{"formula": "clean Cu(111) vs. amorphous HfO2 with 6.7 OH/nm²", "case": "initial uptake of HfCl4 after the inhibitor 2,2,6,6-tetramethyl-3,5-heptanedione (enol) (100 Pa; a full layer wherever it stays), p_precursor = 10 Pa", "xc": "transition-state theory on optB88-vdW//r²SCAN+rVV10 (no better than guessing on published processes)", "remark": "r2SCAN+rVV10 missed its lab check on sticking probabilities; first steps on ideal surfaces, not a film's selectivity; one patch of a glass that a learned potential made; the limits are for a further step that takes 1 s or no time; this approach missed its lab check on selectivity; uptake on Cu(111) may be too high", "minimum log10 ratio of the uptake rate on Cu(111) to that on HfO2 at 150 °C": 4.2, "minimum log10 ratio of the uptake rate on Cu(111) to that on HfO2 at 250 °C": 4.4, "upper limit of log10 of the uptake rate on Cu(111) over that on HfO2 at 150 °C": 7.1, "upper limit of log10 of the uptake rate on Cu(111) over that on HfO2 at 250 °C": 8.8}